DFT results

Compound	Space group	Case	Theory	Remark	Minimum hopping barrier among orientations at ε = +1% under uniaxial stress σ ∥ [100] [eV]
rhombohedral LaAlO3	R-3c	F migration by the vacancy mechanism, path: the lowest for long-range travel, on O's site, paired with a vacancy of O, charge +1	r²SCAN	rough, as the host's stress is far from linear; a rival form or path lies close; the pair may not be bound; an unconfirmed saddle; it may have changed its form; not checked against measurements	2.913